Computed values

Q: What does HISS give for a silicon vacancy close to the interface between a SiO2 overlayer and 4H-SiC(1-100) (in 4H-SiC, d = 5.6 Å from interface 2, site CN = 4 (C)) (remark: one site in one model; the same calculation in HSE06 missed its lab check)?
A: The defect level (-1/-2) above E_V of 4H-SiC is 2.93 eV and the defect level (-2/-3) above E_V of 4H-SiC is 3.29 eV.